| Crystal | Space group | System | Method | Result |
|---|---|---|---|---|
| monoclinic MnFeAs₂O₆ | Cm | +0.5% biaxial strain in the (001) plane | DFT-PBE | magnetic moment 0.8 Bohr magnetons per atom |
| rhombohedral NaSbTe₂ | R3̄m | +1.2% uniaxial strain along [0001] | CHGNet 0.3.0 (machine-learned potential) | wavenumber of the lowest-lying optical phonon at the Brillouin zone centre (negative if imaginary) 36.93 1/cm |